| Compound | Theory | Remark | Thermochemical threshold at 0 K [eV] |
|---|---|---|---|
| gas-phase ion-pair formation e⁻ + Nb(NtBu) → Nb⁻ + NtBu⁺ (rearranged) + e⁻ | B2GP-PLYP-D3(BJ)//ωB97X-D3(BJ) | not checked against measurements; an atom's spin-orbit lowering may be too small | 10.92 |